Calculated properties

Compound	Symmetry	System	Functional	EA [eV]
HfZr3Se8	R-3m	2D sheet, 3-layer-thick film	HISS+SOC	5.16